Computed values

formula  space group  functional  atomic volume [Å³/atom]
AlGaOSc6  P4/nmm  r2SCAN  19